DFT results

## copper (Fm-3m), decohesion at a (111) layer of platinum atoms substituting for copper, 4.52 Pt atoms/nm² (1 per 4 primitive surface cells), charge-neutral supercell, cleaved between atomic layers 2.06 Å apart
r2SCAN+rVV10 on r2SCAN geometries results
remark: not checked against measurements
change in unrelaxed cleavage energy per Pt atom with respect to the pristine crystal: -0.07 eV
critical stress σc for rigid cleavage, estimated at the r²SCAN peak-stress opening: 24.2 GPa
relative change in peak traction compared with the pure crystal, estimated at the r2SCAN peak opening: 0.8 %

## the reaction C2H4* + O* → CH2CH* + OH* on Mo(321)
harmonic transition-state theory on r2SCAN+rVV10//rev-vdW-DF2 results
remark: the same calculation in rev-vdW-DF2 missed its lab check on barriers
log10 of the forward rate constant in s⁻¹ at 200 °C, per site at unit coverages: 0.0
log10 of the forward rate constant in s⁻¹ at 300 °C, per site at unit coverages: 2.3
log10 of the forward rate constant in s⁻¹ at 400 °C, per site at unit coverages: 3.9
log10 of the site-normalized backward rate constant in s⁻¹ at unit coverages, 300 °C: 4.4

## amorphous InGaZnO4 (cooled at 270 K/ps), O atom (bonded to 2 In and 1 Ga; 2.56 Å from the defect) at an O vacancy holding two H (charge 0; as two H on metals; the missing O was bonded to 2 In and 2 Ga; nearest metals Ga at 1.8 Å, In at 2.1 Å, Ga at 2.4 Å, In at 2.5 Å and In at 3.6 Å)
HSE06 on r2SCAN geometries results
remark: such values missed their lab check; a learned potential made the glass
¹⁷O QCC (C_Q): 5.44 MHz

## beta-silicon nitride, interstitial nitrogen, charge -2, spin 1/2, about C1 symmetry, nucleus: N with 3 Si at 1.70 to 1.86 Å, 2.07 Å from the atom with the most spin
r2SCAN on HSE06 geometries results
remark: this charge is never the stable one
quadrupolar coupling constant CQ for nitrogen-14: 0.49 MHz
N↑ − N↓ in the atom's Voronoi cell: 0.349 electrons

## B(SiH3)⁺(g) → B(g) + SiH3⁺(g)
ωB97M-V//ωB97X-D3(BJ) results
remark: not checked against measurements
E_diss at 0 K: 2.33 eV

## amorphous HfO2 film surface with an areal OH density of 6.7/nm², reaction O-H* + Hf(NEtMe)4 → O-Hf(NEtMe)3* + HNEtMe (Hf(NEtMe)4 = tetrakis(ethylmethylamido)hafnium) at a full inhibitor layer of acetylacetone (enol) (bound by Hacac + OH* → C5H7O2* + H2O; 3.3 per nm²), 10 Pa gas pressure, 1.19 nm² cell
transition-state theory on ωB97M-V//r2SCAN+rVV10 results
remark: not checked against measurements; a surface atom is drawn up, over an unknown barrier; an unconfirmed saddle; crowded by its periodic images; one patch of a glass that a learned potential made; with estimated vibrations
log10(r_net / s⁻¹) per site at 150 °C, competing reactions neglected: -20.1
log10(r_net / s⁻¹) per site at 250 °C, competing reactions neglected: -17.7
log10(r_net / s⁻¹) per site at 350 °C, competing reactions neglected: -16.0

## one added water molecule (whole or as two hydroxyls) in amorphous In-Zn oxide (In:Zn = 1:3), at a site beside a void where it rests at charge 0 as two hydroxyls, with O bonded to Zn at 1.95 Å, Zn at 2.09 Å, Zn at 2.13 Å, and O bonded to Zn at 2.01 Å, In at 2.19 Å, Zn at 2.46 Å
HSE06 (relaxed in HSE06) results
remark: a learned potential made the glass; not checked against measurements, and a related check on crystals missed; one site in one model; includes a lasting rearrangement of the glass
reaction energy for dissociation of the molecule into two hydroxyls: -0.70 eV

## bare Ru(0001) slab, surface Ru atom (bonded to 9 Ru, and to S of the adsorbate; level with the adsorbate-free surface's top heavy atom) beside reacted MeSO3H (split into CH3O2S (on Ru) and OH (on Ru)), coverage = 0.99/nm2
r2SCAN on r2SCAN+rVV10 geometries results
remark: other products may be lower
Bader effective charge of ruthenium in the ground state: -0.01 e
Q_Bader of Ru (final state, incl. core-hole charge): -0.29 e

## Cl_O in amorphous In-Ga-Zn-O (In:Ga:Zn = 2:1:1), O site with original O–In bond lengths of 2.10, 2.17, 2.19 and 2.38 Å, EF at the CBM, referenced to ½Cl2 and ½O2
DD-PBE0 results
remark: a learned potential made the glass; not checked against measurements; one site in one model
defect formation energy, q = +1: 2.23 eV
defect formation energy, q = -1: 1.81 eV

## an O vacancy near the interface of amorphous Al2O3 on amorphous In3GaZn2O8, 1.3 Å into the amorphous In3GaZn2O8 from interface 1, total charge 0, reaction: the O vacancy + H2 → 2 H on its cations
r2SCAN+rVV10 results
remark: one path at one site in one model; not checked against measurements
energy of the reaction-path starting point relative to the neutral site and H2 at infinite separation: 0.12 eV
energy of the transition state with respect to the neutral site plus free H2: 0.75 eV
EFS − E(site⁰) − E(H2, gas): -0.56 eV

## vacuum-separated Hf0.5Zr0.5O2 (101) slab containing 8 cation planes and constructed from the non-centrosymmetric orthorhombic structure (space group Pca2_1), polar axis [001], Hf planes alternating with Zr planes, NH-for-O substitution at a coverage of 1 per 37 Å² on each surface
PBEsol on r2SCAN+rVV10 geometries results
remark: not checked against measurements; sensitive to the arrangement of H
E_vac(P+ face) − E_vac(P− face): -1.50 eV

## oxygen vacancy (V_O) close to the interface between amorphous ZrO2 and amorphous Al2O3, 1.9 Å into the amorphous Al2O3 from interface 1, total charge +1, reaction: H in the O vacancy → the vacancy + H on a nearby anion
HSE06 hybrid DFT results
remark: one path at one site in one model; the reactants have a lower arrangement; the products have a lower arrangement; not checked against measurements
reaction energy: 0.90 eV

## AlCl3 adsorption on AlN(0001) covered by OH on 0.75 and H2O on 0.25 of the top Al atoms, intact molecule, surface coverage 1.00 nm^-2
r2SCAN+rVV10 results
remark: the slab has an unscreened polarization field; the surface is metastable, as it has a lower form; a bond of the surface opens
substrate deformation energy E_def,sub: 2.15 eV
ΔE_def of the adsorbate: 2.86 eV
interaction energy of the deformed adsorbate and surface: -7.95 eV
non-local van der Waals contribution to the adsorption energy: -0.40 eV
ΔZPVE upon adsorption: 0.04 eV
highest normal-mode wavenumber of the adsorbate in the harmonic approximation: 418 cm-1

## rutile stannic oxide, magnesium-for-tin substitution, most favourable atomic arrangement for each defect charge
HSE06 hybrid DFT results
remark: not checked against measurements
defect relaxation volume in charge state -2 at EF = E_VBM: 2.0 Å³
defect relaxation volume in charge state -2 at EF = E_CBM: -15.7 Å³
strain derivative of the defect formation energy, dE_f/dε, for biaxial tension in the (001) plane, q = -2, EF at the VBM: -50 meV/%
∂E_form/∂ε for [100] uniaxial loading with free lateral relaxation, tensile strain positive, charge -2, Fermi energy at the VBM: -10 meV/%

## dissociative electron capture by BiI to give Bi + I⁻ in the gas phase
CCSD(T)//ωB97X-D3(BJ) results
remark: not checked against measurements
thermochemical threshold at 0 K: -1.01 eV

## C (Fd-3m), Re on C's site, in its lowest form at each charge
HSE06 hybrid DFT results
change in defect formation energy at -1.5% volumetric strain under hydrostatic deformation, charge state -1, Fermi level at the VBM: 649 meV
change in defect formation energy at +1.5% volumetric strain under hydrostatic deformation, charge state -1, Fermi level at the VBM: -633 meV
E_f(ε) − E_f(0) for charge state q = -1 with EF at the VBM, biaxial strain ε = -2% in the (001) plane, most favorable orientation: 1395 meV
E_f(ε) − E_f(0) for charge state q = -1 with EF at the VBM, biaxial strain ε = +2% in the (001) plane, most favorable orientation: -1721 meV
ΔE_form (-1% strain, uniaxial stress ∥ [110], q = -1, EF at VBM, most stable orientation): 322 meV
ΔE_form (+1% strain, uniaxial stress ∥ [110], q = -1, EF at VBM, most stable orientation): -432 meV

## solid W(C6H5O)6 (C6H5O has SMILES [O-]c1ccccc1), molecular crystal, space group P21/c, Z = 4 in the primitive cell
r2SCAN-D4//rev-vdW-DF2 results
remark: the same calculation in rev-vdW-DF2 missed its lab check on differences between like compounds
static-lattice sublimation energy: 198.2 kJ/mol
latent heat of sublimation at 298 K, estimated by subtracting 2RT from the static energy: 193.3 kJ/mol
D4 dispersion contribution to the static sublimation energy: 137.5 kJ/mol

## reaction Ni(CH2CHCH2)(Cp)* → Ni(CH2CHCH)(Cp)* + H* on Ni/Si-terminated NiSi(111) precovered with 2.6 Si per nm², slab cell with a surface area of 1.16 nm²
r2SCAN+rVV10//rev-vdW-DF2 results
remark: the same calculation in rev-vdW-DF2 missed its lab check on clean surfaces' barriers
intrinsic activation energy of the surface step, from the adsorbed reactant: 1.06 eV
transition-state level on the energy profile, with the gas-phase reactant as zero: -0.82 eV

## bixbyite In2O3 (Ia-3), Li on In's site, charge -1, spin 1/2, on the In site with 6 O at a mean 2.19 Å, about C1 symmetry, nucleus: O with 4 In at 2.16 to 2.28 Å, 2.64 Å from the atom with the most spin
r2SCAN on HSE06 geometries results
remark: this charge is never the stable one
CQ(¹⁷O): -1.22 MHz
N↑ − N↓ in the atom's Voronoi cell: 0.111 electrons

## clean Si(001)-2x1 with its in-plane lattice constant changed by −1.5%, reaction SiH3CH3(g) → SiH2CH3* + H* (dissociative adsorption) at the two atoms of one dimer (bare Si and bare Si), in-plane supercell area 2.29 nm²
transition-state theory on HSE06-D3(BJ)//r2SCAN+rVV10 results
remark: r2SCAN+rVV10 missed its lab check on barriers
log₁₀ of the rate of crossing the barrier from the gas, per free site, in s⁻¹, at p = 1 Torr and T = 400 °C: 4.1
log₁₀ of the rate of crossing the barrier from the gas, per free site, in s⁻¹, at p = 1 Torr and T = 600 °C: 3.6
log₁₀ of the rate of crossing the barrier from the gas, per free site, in s⁻¹, at p = 1 Torr and T = 800 °C: 3.3
log₁₀ of the rate of crossing the barrier from the gas, per free site, in s⁻¹, at p = 1 Torr and T = 1000 °C: 3.2
log10 of the rate constant in s⁻¹ from the adsorbed state at 400 °C: 9.7
log10 of the rate constant in s⁻¹ from the adsorbed state at 600 °C: 10.2

## gaseous AsHCl2, name: dichloroarsine
ωB97M-V//ωB97X-D3(BJ) results
proportion of Cl 3p character in the vertically ionised molecular orbital: 48 %
proportion of As 4p character in the vertically ionised molecular orbital: 29 %
proportion of As 4s character in the vertically ionised molecular orbital: 12 %
proportion of H 1s character in the vertically ionised molecular orbital: 10 %
root-mean-square radius of the orbital emptied on vertical ionisation: 1.9 Å

## dehydrated a-SiO2 (strained, exposed Si sites, 1.4 free OH nm⁻²), O atom (bonded to H and C, and to Si of the surface) of intact adsorbed BuOH, coverage = 0.69/nm2
PBEsol ΔSCF on r2SCAN+rVV10 geometries results
remark: not checked against measurements; one small patch, and a learned potential made the glass; the surface is metastable, as it has a lower form
core-level O 1s binding-energy shift (relative to O bonded to H and C in gaseous BuOH): 2.29 eV

## elemental silver (Fm-3m), pure shear stress on the (001) plane in the [100] direction
r2SCAN meta-GGA results
volumetric strain at a shear strain of 1.4%: 0.0 %
volumetric strain at a shear strain of 3.5%: 0.1 %
volumetric strain at a shear strain of 7%: 0.4 %
volumetric strain at a shear strain of 8.8%: 0.6 %
volumetric strain at a shear strain of 10.5%: 0.8 %
volumetric strain at a shear strain of 11.4%: 0.9 %

## the reaction CH3CH2CH2* → CH3CH2CH* + H* on Al-terminated Al3Ti(110)
harmonic transition-state theory on RPBE//rev-vdW-DF2 results
log10(k1/s⁻¹), forward step, T = 200 °C: 0.4
log10(k1/s⁻¹), forward step, T = 300 °C: 2.6
log10(k1/s⁻¹), forward step, T = 400 °C: 4.1
log10 of the site-normalized backward rate constant in s⁻¹ at unit coverages, 300 °C: 6.6